Calculated properties

- cubic WSTe [F-43m, no. 216]: GGA-PBEsol ρ 8.716 g/cm³, nearest-neighbor distance averaged over all atoms 2.514 angstrom, cell length a 10.15 angstrom, mean distance between the tungsten site and the 6 closest atoms 2.589 angstrom
- ScBiO3 [Pm-3m]: r²SCAN ρ 7.616 g/cm³, nearest-neighbor distance averaged over all atoms 2.186 angstrom, cell length a 4.038 angstrom, mean distance between the scandium site and the 6 closest atoms 2.019 angstrom
- cubic Mo3Pd [Pm-3n, no. 223]: r²SCAN ρ 10.65 g/cm³, nearest-neighbor distance averaged over all atoms 2.559 angstrom, cell length a 4.972 angstrom, mean distance between the molybdenum site and the 14 closest atoms 2.889 angstrom
- tetragonal MgC4O4 [I4_1/amd, no. 141]: HSE06 ρ 2.209 g/cm³, nearest-neighbor distance averaged over all atoms 1.328 angstrom, cell length a 6.258 angstrom, unit cell dimension c 10.47 angstrom, mean distance between the magnesium site and the 4 closest atoms 2.027 angstrom
- tetragonal Nd2ScNO3 [I4mm, no. 107]: GGA-PBEsol ρ 6.803 g/cm³, nearest-neighbor distance averaged over all atoms 2.083 angstrom, cell length a 3.933 angstrom, unit cell dimension c 12.48 angstrom, mean distance between the scandium site and the 6 closest atoms 2.066 angstrom
- Lu3NbO7 [Pnma]: r²SCAN ρ 8.693 g/cm³, nearest-neighbor distance averaged over all atoms 2.066 angstrom, cell length a 7.266 angstrom, lattice constant b 10.34 angstrom, unit cell dimension c 7.422 angstrom, mean radius of the first coordination shell around the lutetium site 2.299 angstrom
- cubic Ag3PSe4 [P-43m, no. 215]: r²SCAN ρ 5.519 g/cm³, nearest-neighbor distance averaged over all atoms 2.396 angstrom, cell length a 5.865 angstrom, mean distance between the phosphorus site and the 4 closest atoms 2.242 angstrom
- BaSrMg5Hg5 [Pmmm]: r²SCAN ρ 7.209 g/cm³, nearest-neighbor distance averaged over all atoms 3.014 angstrom, cell length a 4.777 angstrom, lattice constant b 6.135 angstrom, unit cell dimension c 10.61 angstrom, mean radius of the first coordination shell around the mercury site 2.998 angstrom
- hexagonal diplatinum silicide [P6_3/mmc, no. 194]: r²SCAN ρ 15.45 g/cm³, nearest-neighbor distance averaged over all atoms 2.494 angstrom, cell length a 4.036 angstrom, unit cell dimension c 6.375 angstrom, mean radius of the first coordination shell around the platinum site 2.822 angstrom; vs measured: Pt2Si (α, ZrH2 type, I4/mmm): density = 15.196 g/cm³ (at 34 at.% Si, X-ray density)
- monoclinic In4N2PAs [Cm, no. 8]: r²SCAN ρ 5.876 g/cm³, nearest-neighbor distance averaged over all atoms 2.286 angstrom, cell length a 14.57 angstrom, lattice constant b 3.861 angstrom, unit cell dimension c 6.713 angstrom, conventional unit cell angle β 117.4 degrees
- rhombohedral Mn3Fe2Ni2 [R3m, no. 160]: r²SCAN ρ 9.100 g/cm³, nearest-neighbor distance averaged over all atoms 2.395 angstrom, cell length a 2.431 angstrom, unit cell dimension c 42.14 angstrom, mean distance between the nickel site and the 12 closest atoms 2.454 angstrom
- rock-salt aluminum phosphide: r²SCAN ρ 3.004 g/cm³, nearest-neighbor distance averaged over all atoms 2.521 angstrom, cell length a 5.042 angstrom, mean distance between the aluminum site and the 6 closest atoms 2.521 angstrom; vs measured: AlP (F-43m): density = 2.42 g/cm³
- hexagonal Pt2Zn4GaSi [P-6m2, no. 187]: r²SCAN ρ 10.14 g/cm³, nearest-neighbor distance averaged over all atoms 2.529 angstrom, cell length a 4.199 angstrom, unit cell dimension c 8.036 angstrom, mean distance between the gallium site and the 3 closest atoms 2.424 angstrom
- orthorhombic Ca2SmIr [Cmcm, no. 63]: GGA-PBEsol ρ 6.119 g/cm³, nearest-neighbor distance averaged over all atoms 2.864 angstrom, cell length a 3.998 angstrom, lattice constant b 12.37 angstrom, unit cell dimension c 9.281 angstrom, mean distance between the samarium site and the 2 closest atoms 2.762 angstrom
- rhombohedral Ga4Al3N7 [R3m, no. 160]: HSE06 ρ 6.144 g/cm³, nearest-neighbor distance averaged over all atoms 2.059 angstrom, cell length a 2.923 angstrom, unit cell dimension c 50.18 angstrom, mean distance between the gallium site and the 6 closest atoms 2.088 angstrom
- Nb2Ta2SSe7 [P3m1]: r2SCAN+D3(BJ) ρ 7.244 g/cm³, nearest-neighbor distance averaged over all atoms 2.574 angstrom, cell length a 3.468 angstrom, unit cell dimension c 24.93 angstrom, mean distance between the niobium site and the 6 closest atoms 2.596 angstrom
- tetragonal Pb3HgS4 [P4/mmm, no. 123]: r²SCAN ρ 7.763 g/cm³, nearest-neighbor distance averaged over all atoms 2.812 angstrom, cell length a 4.183 angstrom, unit cell dimension c 11.62 angstrom, mean distance between the sulfur site and the 6 closest atoms 2.940 angstrom
- tetragonal Mn3Al5 [P4/mmm, no. 123]: GGA-PBEsol ρ 4.822 g/cm³, nearest-neighbor distance averaged over all atoms 2.503 angstrom, cell length a 3.001 angstrom, unit cell dimension c 11.46 angstrom, mean distance between the manganese site and the 8 closest atoms 2.515 angstrom
- tetragonal tricalcium silicate [I4/mcm, no. 140]: HSE06 ρ 3.427 g/cm³, nearest-neighbor distance averaged over all atoms 1.967 angstrom, cell length a 6.493 angstrom, unit cell dimension c 10.50 angstrom, mean radius of the first coordination shell around the calcium site 2.573 angstrom; vs measured: Ca3SiO5 (phase not stated): density = 3.139 g/cm³ (298 K)
- rhombohedral Ni3Ga2Se2 [R-3m, no. 166]: r²SCAN ρ 7.377 g/cm³, nearest-neighbor distance averaged over all atoms 2.378 angstrom, cell length a 5.185 angstrom, unit cell dimension c 13.73 angstrom, mean radius of the first coordination shell around the gallium site 2.793 angstrom
- rhombohedral La2NiHgO6 [R-3, no. 148]: r²SCAN ρ 8.035 g/cm³, nearest-neighbor distance averaged over all atoms 2.032 angstrom, cell length a 5.855 angstrom, unit cell dimension c 13.22 angstrom, mean distance between the mercury site and the 6 closest atoms 2.303 angstrom
- trigonal VTi2S2Se4 [P3m1, no. 156]: r2SCAN+D3(BJ) ρ 4.608 g/cm³, nearest-neighbor distance averaged over all atoms 2.499 angstrom, cell length a 3.383 angstrom, unit cell dimension c 19.15 angstrom, mean distance between the vanadium site and the 6 closest atoms 2.420 angstrom
- cubic Ru7Co [Fm-3m, no. 225]: r²SCAN ρ 12.08 g/cm³, nearest-neighbor distance averaged over all atoms 2.651 angstrom, cell length a 7.497 angstrom, mean distance between the ruthenium site and the 12 closest atoms 2.651 angstrom
- orthorhombic W3CAs [Cmcm, no. 63]: r²SCAN ρ 15.47 g/cm³, nearest-neighbor distance averaged over all atoms 2.194 angstrom, cell length a 3.122 angstrom, lattice constant b 11.05 angstrom, unit cell dimension c 7.943 angstrom, mean distance between the tungsten site and the 2 closest atoms 2.102 angstrom